DFT results

- LaNiIO6 (#149), at a temperature of 600 K: r2SCAN median MFP of heat-carrying phonons 14 nm, thermal-conductivity-weighted median phonon group velocity 2.9 km/s, median heat-carrier lifetime 4.5 ps
- DyNi4B (#191): r2SCAN intraband plasma frequency Ω_p 3.7 eV, rms Fermi velocity 0.42 ×10⁶ m/s, ω_log 18 meV, ħω̄_2 26 meV, λ⟨ω²⟩ 160 meV², phonon energy at which the cumulative electron-phonon coupling λ(ω) reaches half its total 17 meV